SOGGA predicts that tetragonal Na₂GeN₂ in I4/mmm (+0.75% biaxial strain in the (100) plane) has a lowest optical-branch frequency at the BZ center (negative for an imaginary mode) of 95.17 cm^-1.